Simulation summary

An O atom (neighbours Ga at 1.84 Å (which has 4 O), In at 2.15 Å (6 O), In at 2.18 Å (4 O); 3.61 Å from the defect) at an O vacancy holding one H (charge -1; as H on metal; the missing O was bonded to 2 In and 1 Ga; nearest metals In at 1.8 Å, Ga at 2.1 Å, In at 2.4 Å, In at 3.5 Å and Ga at 3.5 Å) in a-InGaZnO4 model prepared by cooling at 270 K/ps was studied in HSE06 on r2SCAN geometries (remark: such values missed their lab check; a learned potential made the glass; it may ionize in a larger cell; metals trap two of the electrons, and in HSE06 such forms are almost never as stable as charge +1), where its ¹⁷O QCC (C_Q) equals 6.23 MHz and its quadrupolar asymmetry parameter ηQ equals 0.30.

Within ωB97M-V//r2SCAN+rVV10, the reaction O-Hf(NEtMe)3* + H2O2 → O-Hf(NEtMe)2(OOH)* + HNEtMe (co-reactant's ligand exchange; following O-H* + Hf(NEtMe)4 → O-Hf(NEtMe)3* + HNEtMe; the grafted Hf is bonded to one O and one OH of the surface) on α-cristobalite SiO2(101) with 4.9 single silanols per nm² (1.63 nm² cell) (remark: not checked against measurements) is found to have an adsorption energy before reaction (negative if bound) of -0.72 eV, a reaction energy from separated reactants to separated products of -0.50 eV, a reaction energy at the most stable site found, from separated reactants to separated products of -0.96 eV, an energy of the adsorbed products relative to the separated reactants, before desorption of -1.30 eV and a desorption energy of the gaseous product of 0.80 eV.